trigonal WMoSe<sub>2</sub>Te<sub>2</sub> (P3m1) (-1% biaxial strain in the (0001) plane) was studied in PBE+rVV10L, where its hole mass (harmonic mean over directions) equals 1.148 m_e.
Within DFT (PBE), cotunnite-type calcium hydride is found to have a theoretical smallest direct gap of 3.749 eV.
TaRhCo2 (P4/mmm) was studied in DFT (PBEsol), where its formation energy equals -0.36 eV/atom.
Within DFT (r2SCAN), orthorhombic RbMnSbO<sub>4</sub> (Pnma) is found to have a largest spin moment on one atom of 4.450 μB.
cubic rubidium tantalum niobium oxide (Rb<sub>2</sub>TaNbO<sub>6</sub>) (Fm-3m) (on the lattice of K2TaNbO6) was studied in SCAN, where its theoretical band gap equals 2.27 eV.
Within DFT (r2SCAN), rhombohedral cadmium mercury zinc sulfide (CdHgZn<sub>3</sub>S<sub>5</sub>) (R3m) (+0.8% biaxial strain in the (0001) plane) is found to have a lattice constant a of 3.964 Å, a lattice constant c of 48.79 Å, a density of 5.024 g/cm³, a mean distance to the nearest neighbour of 2.390 Å, a shortest distance from Cd to its first shell of neighbours of 2.503 Å and a longest distance from Cd to its first shell of neighbours of 2.519 Å.
Within DFT (PBEsol), monoclinic hafnium zirconium sulfide (HfZrS<sub>4</sub>) (P2<sub>1</sub>/m) is found to have a density of 5.654 g/cm³, a mean distance to the nearest neighbour of 2.545 Å, a lattice constant a of 6.885 Å, a lattice constant b of 3.757 Å, a lattice constant c of 9.368 Å and a β of the conventional cell of 105.3 °.
Within DFT (PBE), rhombohedral intermetallic Er<sub>2</sub>Fe<sub>11</sub>Ni<sub>6</sub> (R-3m) is found to have a volume of 13.0 Å³/atom.
K3NaS2O8 (P-3m1) (at 10 GPa) was studied in DFT (PBEsol), where its lattice constant a equals 5.329 Å, its lattice constant c equals 6.912 Å, its density equals 3.247 g/cm³, its mean distance to the nearest neighbour equals 1.748 Å, its shortest distance from K to its first shell of neighbours equals 2.440 Å and its longest distance from K to its first shell of neighbours equals 2.652 Å. Experiment gives K3NaS2O8 (aphthitalite, P-3m1) at ambient pressure a = 5.66, c = 7.3 Å. Experiment gives K3NaS2O8 (glaserite, P-3m1) at ambient pressure a density of 2.65 g/cm³.
orthorhombic PbSnSSe (Pmm2) (+4.5% shear strain between [010] and [100]) was studied in DFT (PBEsol) (remark: without LO-TO splitting), where its highest zone-center phonon frequency equals 139 cm-1.
Sb2SSeI2 (Pmn21) (-2.4% uniaxial strain along [010]) was studied in PBE+D3(BJ), where its volume equals 29.4 Å³/atom.
AuTlSeTe (P3m1) (at 2 GPa) was studied in WC, where its volume equals 29.5 Å³/atom.
tetragonal intermetallic MnFeNi<sub>6</sub> (P4/mmm) (-1% biaxial strain in the (001) plane) was studied in DFT (PBE), where its strain normal to the (001) plane equals 1.094 %.
Within hybrid DFT (HSE06), orthorhombic hafnium tin oxide (HfSn<sub>3</sub>O<sub>8</sub>) (Cmmm) is found to have a theoretical smallest direct gap of 3.661 eV.
orthorhombic indium aluminum nitride (InAlN<sub>2</sub>) (Pmn2<sub>1</sub>) was studied in SevenNet-l3i5 (machine-learned potential), where its volume equals 13.1 Å³/atom.
cubic intermetallic MgAuSn (F-43m) (on the lattice of MgCuSn) was studied in DFT (PBE), where its elastic constant C44 equals 36.26 GPa, its Poisson's ratio (Hill average) equals 0.380, its longitudinal speed of sound in a polycrystal equals 4.227 km/s, its transverse speed of sound in a polycrystal equals 1.862 km/s and its elastic Debye temperature equals 229.3 K.
Within DFT (PBE), cubic Sn<sub>3</sub>SiC<sub>4</sub> (P-43m) (-2.4% biaxial strain in the (001) plane) is found to have a density of 6.275 g/cm³, a mean distance to the nearest neighbour of 2.015 Å, a shortest distance from Si to its first shell of neighbours of 1.922 Å, a longest distance from Si to its first shell of neighbours of 1.922 Å and a strain normal to the (001) plane of 1.969 %.
MgBeSe2 (R-3m) was studied in PET-MAD-S 1.6 (machine-learned potential), where its elastic constant C11 equals 106.0 GPa, its elastic constant C12 equals 73.85 GPa, its elastic constant C13 equals 33.01 GPa, its elastic constant C33 equals 171.5 GPa and its elastic constant C44 equals 38.67 GPa.
rhombohedral indium aluminum arsenide (In<sub>4</sub>AlAs<sub>5</sub>) (R3m) was studied in r²SCAN+D3(BJ), where its hole mass (harmonic mean over directions) equals 0.086 m_e.
Within DFT (r2SCAN), Na2TeO3 (Pma2) (-0.75% uniaxial strain along [100]) (remark: doubtful: it includes the strain energy of another functional's geometry) is found to have an energy relative to the unstrained cell of -0.347 meV/atom.
cubic lead zirconium hafnium oxide (Pb<sub>2</sub>ZrHfO<sub>6</sub>) (Fm-3m) was studied in DFT (PBEsol), where its theoretical band gap equals 2.37 eV.
MgCuO2 (P-6m2) was studied in TPSS (remark: doubtful: it includes the strain energy of another functional's geometry), where its energy relative to the Pm structure equals -136.0 meV/atom.
Within DFT (r2SCAN), Ga3AsP2O12 (C2) (-0.8% biaxial strain in the (001) plane) (remark: doubtful) is found to have a hole mass (harmonic mean over directions) of 3.433 m_e.
SnSi2CGe2 (Cm) (+2.4% biaxial strain in the (001) plane, other dimensions held) was studied in DFT (r2SCAN) (remark: doubtful), where its density of states within about 0.2 eV of the Fermi level equals 0.107 states/eV per atom.